DFT results

| Compound | Symmetry | Case | Method | Formation energy [eV] |
|---|---|---|---|---|
| Ru3PtAl4 | R-3m | neutral Al-on-Ru antisite (Al_{Ru}) (14-fold site), 32-atom cell, from the pure elements | SevenNet-l3i5 (machine-learned potential) | 0.6 |